DFT results

PBEsol ΔSCF on r²SCAN+rVV10 geometries gives a surface In atom (bonded to 5 O, and to O of the adsorbate; 1.4 Å below the adsorbate-free surface's top heavy atom; one of 2 alike) beside the adsorbed product of the step OH* + AcOH → OAc* + H2O on hydroxylated (111) surface of bixbyite-type In<sub>2</sub>O<sub>3</sub> with a bridging OH coverage of 3.4 nm⁻² (coverage 0.56 × 10¹⁴ cm⁻²) (remark: its calibration, in a metal, may not carry over; the product may have lower forms) an In 3d5/2 BE (vs. E<sub>vac</sub> of the adsorbate-free surface, one-point calibration to experiment) of 448.31 eV.